| formula | space group | case | method | result |
|---|---|---|---|---|
| ZrW2MoSi4 | C2/m | - | DFT-PBEsol | V/N 15 Å³ per atom |
| Mg4La4BiP3O2 | Amm2 | - | DFT-PBEsol | formation energy -1.5 eV/atom |
| InAl3N3As | Cm | on the lattice of InAl3N3P | PET-OMat-S (machine-learned potential) | bulk modulus B0 103 GPa |
| Pb4HgS5 | I4 | - | DFT-HSE06 | crystallographic density Dx 7.662 g/cm³; a 9.257 Å; lattice parameter c 6.017 Å |